Calculated properties

HSE06 hybrid DFT run on AcNaSe₂ [P6₃mc] finished: calculated Eg = 3.25 eV
r2SCAN meta-GGA run on K₂P₄O₁₁ [Pba2] finished: calculated Eg = 5.91 eV